Computed values

According to r2SCAN+rVV10, V_O at the 180° domain wall parallel to (100) in the polar orthorhombic Pca2₁ phase of HfO₂ (no sign change of the tetragonal X2⁻ mode, polar layers in register, net charge +1, defect at fractional position (0.25, 0.75, 0.25) of the nonpolar parent, O site with CN = 3, wall area 51 Å² per defect, wall migration by the shift-inside path (O stays in its cation tetrahedron)) (remark: not checked against measurements; the wall slides freely from some places; the fixed cell favours places midway through a step; depends on the cell's width; uncorrected for its images' field, which can attract the wall) has a barrier to the wall stepping through the defect in the more favourable direction of 0.060 eV, a harder-direction activation barrier for a domain-wall step across the defect of 0.082 eV, an overall energy barrier for the domain wall to pass the defect, easier direction of 0.562 eV and an overall barrier to wall passage through the defect, higher-barrier direction of 0.566 eV. According to HSE06-D3(BJ)//r2SCAN+rVV10 with a CCSD(T) cluster correction, the etch step (*O)SiCl3 + HCl(g) → *OH + SiCl4(g) (HCl breaking the last Si-O back bond; once the site has reacted with 2 HCl) on (101) face of low cristobalite (SiO₂) bearing 4.9 Cl atoms per nm² (simulation box with 1.63 nm² in-plane area) (remark: r2SCAN+rVV10 missed its lab check on barriers) has an E(TS) − E(adsorbed reactants) of 1.70 eV, a TS energy relative to isolated reactants of 1.48 eV, a reverse barrier from the adsorbed products of 1.32 eV and an overall energy barrier (largest increase from any state to a subsequent one, including desorption) of 1.70 eV.